crystal; space group; system; method; remark; defect formation enthalpy ΔH_f [eV]
MgY₂Ni; P4/mmm; neutral Mg-on-Ni antisite, supercell size: 32 atoms, reference: pure elements; r2SCAN+rVV10; -; 0.83
Mg₃Pb₄Se₇; C2/m; neutral H interstitial defect, supercell size: 42 atoms, reference: pure elements; rev-vdW-DF2; doubtful: it includes the strain energy of another functional's geometry; 1.67
Mo2CoNi; P4/mmm; neutral Co-on-Ni antisite, 32-atom cell, from the pure elements; r2SCAN+rVV10; -; 0.44
SnSi13; Imm2; neutral Sn interstitial, 28-atom cell, Si-rich; DFT-r2SCAN; -; 3.48
Fe₃PtNi₈; P2/m; neutral Pt-on-Ni antisite (site 5 of 5), supercell size: 24 atoms, reference: pure elements; DFT (LDA); doubtful: it includes the strain energy of another functional's geometry; -0.16
Mg₆La₂Si₃; P31m; neutral Si-on-Mg antisite (7-fold site), supercell size: 66 atoms, reference: pure elements; DFT-r2SCAN; -; 1.16
RuPt₂NiAl₄; I4/mmm; neutral Ru-on-Al antisite, supercell size: 32 atoms, reference: pure elements; SOGGA; doubtful: it includes the strain energy of another functional's geometry; 2.35
MgCdZnSe₃; P3m1; neutral Mg vacancy, supercell size: 54 atoms, reference: pure elements; DFT (LDA); doubtful: it includes the strain energy of another functional's geometry; 5.02
Mg₅AgIn₄; P4/mmm; neutral Ag vacancy, supercell size: 40 atoms, reference: pure elements; DFT (LDA); doubtful: it includes the strain energy of another functional's geometry; 0.74
In2GaTe3; P-3m1; neutral In interstitial, 24-atom cell, from the pure elements; DFT-r2SCAN; doubtful; 1.33
AgSn₂TeSe₃; R3̄m; neutral N interstitial defect, supercell size: 28 atoms, reference: pure elements; optPBE-vdW; doubtful: it includes the strain energy of another functional's geometry; 1.52
Ti₂WCu; P4/mmm; neutral Cu vacancy, supercell size: 32 atoms, reference: pure elements; DFT-PBEsol; -; 1.54
Na₂GeHfSe₄; P2/m; neutral Na vacancy (site 2 of 2), supercell size: 32 atoms, reference: pure elements; DFT-r2SCAN; -; 2.09
Y₈CSe₃S₄; R3̄m; neutral C-on-S antisite (site 2 of 2), supercell size: 32 atoms, reference: pure elements; DFT-r2SCAN; -; 2.55
Pt5SnP; P4/mmm; neutral Pt vacancy (12-fold site), 28-atom cell, from the pure elements; DFT-r2SCAN; -; 0.06
Mg₃RuZn₈; P3m1; neutral Zn vacancy (site 1 of 4), supercell size: 36 atoms, reference: pure elements; r2SCAN+SOC; -; 0.92
Nb₆WC₂N₅; P1; neutral Nb vacancy (site 5 of 6), supercell size: 28 atoms, reference: pure elements; DFT-PBEsol; -; 5.28
In₃AlP₂Sb₂; Amm2; neutral P-on-Sb antisite (next to 2 Al and 2 In), supercell size: 32 atoms, reference: pure elements; PET-OMat-S (machine-learned potential); -; -0.24
Hf₄IrZn₃; Pmmm; neutral Hf vacancy (next to 6 Hf, 2 Ir and 6 Zn), supercell size: 32 atoms, reference: pure elements; MS-B86bl; doubtful: it includes the strain energy of another functional's geometry; 1.62
LaIrAl₆; P4/mmm; neutral interstitial Al, supercell size: 32 atoms, reference: pure elements; vdW-DF-cx; doubtful: it includes the strain energy of another functional's geometry; 0.51
HfGe₂SiO₈; C2/m; neutral Hf-on-Ge antisite, supercell size: 24 atoms, reference: pure elements; DFT-PBEsol; -; -4.55
Zr₃AlO; Cmcm; neutral Zr vacancy (15-fold site), supercell size: 30 atoms, reference: pure elements; DFT-HSE06; doubtful: it includes the strain energy of another functional's geometry; 2.83
SnSi₃; Cm; neutral Si-on-Sn antisite, in the tin-rich limit, using a cell of 40 atoms; DFT-r2SCAN; -; -0.65
Ca₄IrCu; C2/c; neutral Ca-on-Cu antisite, supercell size: 24 atoms, reference: pure elements; DFT (LDA); doubtful: it includes the strain energy of another functional's geometry; 0.73
VTaCSi; P3̄m1; neutral interstitial Ta, supercell size: 32 atoms, reference: pure elements; DFT-PBEsol; -; 2.86
Mo₃Zn; Pm3̄n; neutral O interstitial defect, in the molybdenum-rich limit, using a cell of 32 atoms; DFT-HSE06; doubtful: it includes the strain energy of another functional's geometry; 0.26
Ga5Al2As6Sb; R3m; neutral Ga vacancy (site 4 of 5), 42-atom cell, from the pure elements; DFT-r2SCAN; -; 3.53
Zr₆TiC₇; R3̄m; neutral N interstitial defect, supercell size: 42 atoms, reference: pure elements; r2SCAN+SOC; doubtful: it includes the strain energy of another functional's geometry; 1.83
YSc₆InN₈; P4/mmm; neutral Sc vacancy (site 3 of 3), supercell size: 32 atoms, reference: pure elements; PET-OMat-S (machine-learned potential); -; 8.89
TiRuAl₅; P4/mmm; neutral Ti vacancy, supercell size: 28 atoms, reference: pure elements; PET-OMAD-S (machine-learned potential); -; 1.83
Sc₈P₃S₄; C2/m; neutral Sc vacancy (next to 3 P and 3 S), supercell size: 30 atoms, reference: pure elements; DFT-PBEsol; -; 3.45
MnAgZn; P4/nmm; neutral C interstitial defect, supercell size: 24 atoms, reference: pure elements; DFT-HSE06; doubtful: it includes the strain energy of another functional's geometry; -11.05